Computed values

1. B2 PdAl (space group Pm-3m, no. 221), Ga_Pd center, dopant: Ga, 25%: r2SCAN+SOC D(E) averaged from about 0.4 eV below to about 0.4 eV above EF 0.258 states/eV per atom
2. Ga4Al4Te3SeS4 (space group P3m1): PET-OMat-S+D3(BJ) (machine-learned potential) elastic modulus C44 7.68 GPa, maximum zone-centre phonon frequency ω_max of the modelled cell 407.3 cm⁻¹, ΔE_mix vs. P3m1 GaAlTeS and P3m1 GaAlSeS 1.297 meV atom⁻¹, Poisson's ratio (Voigt–Reuss–Hill average) 0.255